crystal  system  method  remark  adsorption energy of the reactant in the initial state, negative when bound [eV]
Si(111) terminated with one F per outermost Si atom  etch step (*Si)3SiF + ClF(g) → (*Si)2SiF2 + *SiCl (ClF breaking the Si-Si back bond), surface unit cell of 1.15 nm²  rev-vdW-DF2//r2SCAN+rVV10  not checked against measurements  -0.12